Calculated properties

Ni6Pt5 (P1) by DFT (r2SCAN) → Ni 3d PDOS at E_F (states/eV/Ni atom) 0.82, Pt 5d PDOS at E_F (states/eV/Pt atom) 0.45